At the PBEsol level, Ca2S3O3 (space group C2) shows a formation enthalpy of -1.5 eV/atom.
At the rMS-RPBEl level, Sr2Au (space group I4/mmm) shows a formation enthalpy of -0.5 eV/atom.
According to r2SCAN, Zn3Hg3Se5Te (space group P3m1) has a formation enthalpy of -0.5 eV/atom.
At the optB88-vdW level, Ta3Pd (space group Pm-3n) shows a formation enthalpy of -0.1 eV/atom.
According to SCAN+rVV10, ScCo2Ag (space group P4/mmm) (remark: doubtful: it relaxed to a cell whose proportions differ from the given one's by over 8%) has a formation enthalpy of -0.1 eV/atom.
At the r2SCAN+SOC level, LaRh2Cu4 (space group I4/mmm) shows a formation enthalpy of -0.2 eV/atom.
According to vdW-DF, HfMnAu4 (space group P4/mmm) (remark: doubtful: it includes the strain energy of another functional's geometry) has a formation enthalpy of -0.3 eV/atom.
At the RPA@r2SCAN level, RbMgCsF4 (space group I4mm) shows a formation enthalpy of -3.3 eV/atom.